Within HSE06, Al3B3N3SbP2 (space group P31m) (+1.5% isotropic strain within the (0001) plane) is found to have a strain perpendicular to the (0001) plane of -0.400 %.
Within PBEsol, Ti3Mo3CN2 (space group P31m) is found to have a N(E) within ~0.2 eV of EF of 0.374 states/eV per atom, a VRH shear modulus G of 134.6 GPa, a polycrystalline Young's modulus (Hill) of 340.6 GPa, a second-order elastic constant C11 of 472.4 GPa, a second-order elastic constant C12 of 111.6 GPa and a second-order elastic constant C13 of 139.5 GPa.
HfO3 (space group Cmcm) was studied in HSE06+BSE, where its lowest direct exciton binding energy equals 2.016 eV, its reflectivity R(λ = 589 nm) equals 10.89 % and its real part of the complex refractive index at 589 nm equals 1.985.
Within HSE06, TiAg2Al (space group Fm-3m) is found to have an E_form of -0.04 eV per atom.